Calculated properties

At the hybrid DFT (HSE06) level, the (100) face of SnIn2Au4Sb (I4/mmm, #139) (14.0 Å film) (remark: doubtful) shows a density of states within about 0.2 eV of the Fermi level of 0.404 states/eV per atom.

At the HSE12s level, the (001) face of SrBa3 (Cmcm, #63) (6.8 Å film) shows a density of states within about 0.2 eV of the Fermi level of 1.189 states/eV per atom.

At the r2SCAN+SOC level, the (10-10) face of Ga2Au2MgSr (P-3m1, #164) (15.4 Å film) shows a density of states within about 0.2 eV of the Fermi level of 0.442 states/eV per atom.

At the MS-B86bl level, the (100) face of NiPdCaP2 (I-4m2, #119) (4.0 Å film) shows a density of states within about 0.2 eV of the Fermi level of 0.260 states/eV per atom.

At the hybrid DFT (HSE06) level, the (110) face of Al3AuY4 (P4/mmm, #123) (12.6 Å film) shows a density of states within about 0.2 eV of the Fermi level of 0.421 states/eV per atom.

At the r2SCAN+SOC level, the (10-11) surface of Ir (R-3m) (11.7 Å film) shows a density of states within about 0.2 eV of the Fermi level of 1.190 states/eV per atom.

According to DFT (r2SCAN), the (10-10) face of Cu3Ag2Co (P-3m1, #164) (9.2 Å film) has a density of states within about 0.2 eV of the Fermi level of 0.409 states/eV per atom, a spin polarisation near the Fermi level of -29.18 % and a largest spin moment on one atom of 2.011 μB.

According to DFT-LDA, a (100) film of Hf2TaSi2 (about 14 Å thick (on the ordered crystal's own axes), with Nb for the outermost Hf) has a density of states within about 0.2 eV of the Fermi level of 0.751 states/eV per atom.

According to DFT (PBEsol), the (0001) face of NiFe3 (R-3m, #166) (6.5 Å film) has a density of states within about 0.2 eV of the Fermi level of 1.085 states/eV per atom, a spin polarisation near the Fermi level of -51.78 % and a largest spin moment on one atom of 2.887 μB.

At the r2SCAN+SOC level, the (11-20) face of C40 TaSi2 (P6422, #181) (3.2 Å film) (remark: doubtful) shows a density of states within about 0.2 eV of the Fermi level of 0.452 states/eV per atom.

According to r2SCAN+D4, the (10-11) surface of SrLa2 (P-3m1) (12.4 Å film) has a density of states within about 0.2 eV of the Fermi level of 1.579 states/eV per atom.

According to r2SCAN+SOC, the (100) surface of BaAuSn3 (I4mm) (7.5 Å film) (remark: doubtful) has a density of states within about 0.2 eV of the Fermi level of 0.486 states/eV per atom.

At the optB88-vdW level, a 2D slab of TaTe5 (Cmcm, #63) (1 layer) shows a density of states within about 0.2 eV of the Fermi level of 0.427 states/eV per atom.

According to DFT (r2SCAN), the (010) surface of MgSc6Cu5 (Cmmm) (6.9 Å film) (remark: doubtful) has a density of states within about 0.2 eV of the Fermi level of 0.897 states/eV per atom.

According to hybrid DFT (HSE06), a (100) film of CaCo2Si2 (about 10 Å thick, with Pd for the outermost Co) has a density of states within about 0.2 eV of the Fermi level of 0.349 states/eV per atom.

At the r2SCAN+rVV10 level, the (001) face of Ni5Pt2Co2 (C2/m, #12) (10.8 Å film) shows a density of states within about 0.2 eV of the Fermi level of 0.957 states/eV per atom, a spin polarisation near the Fermi level of -69.11 % and a largest spin moment on one atom of 2.233 μB.